{"compound": "trigonal Hf2ON2", "space_group": "P3m1", "method": "DFT-HSE06", "calculated energy gap [eV]": 3.69}
{"compound": "tetragonal SnSrN2", "space_group": "I-42d", "method": "DFT-r2SCAN", "calculated energy gap [eV]": 1.59}
{"compound": "BeGeCl4", "space_group": "P21/m", "method": "DFT-HSE06", "calculated energy gap [eV]": 4.19}
{"compound": "tetragonal Ga2Ti", "space_group": "I41/amd", "method": "DFT-r2SCAN", "calculated energy gap [eV]": 0.00}
{"compound": "rhombohedral TiCaF6", "space_group": "R-3", "method": "DD-r2SCANH", "calculated energy gap [eV]": 11.08}
{"compound": "cubic Cu", "space_group": "Fm-3m", "method": "DFT-r2SCAN", "calculated energy gap [eV]": 0.00, "experimental value": "band gap 0 eV (a metal, no gap)"}
{"compound": "rhombohedral ordered TlGa0.5Al0.5O2", "space_group": "R3", "method": "DFT-HSE06", "calculated energy gap [eV]": 3.45}
{"compound": "orthorhombic RbOH", "space_group": "Cmc21", "method": "DFT-HSE06", "calculated energy gap [eV]": 5.32}